Compound & Space group & Case & Method & Result \\
\hline
Pb₅S₃Se₂ & R3̄m & -4.5% uniaxial strain along [0001] & optB88-vdW & E_strained − E_unstrained 8.989 meV/atom; axial stress under uniaxial loading (tensile positive) -2.085 GPa \\
Ag₂MgSiTe₄ & I4̄2m & -1% biaxial strain in the (100) plane & r²SCAN & E_strained − E_unstrained 0.838 meV/atom; average in-plane stress (tensile positive) -0.434 GPa \\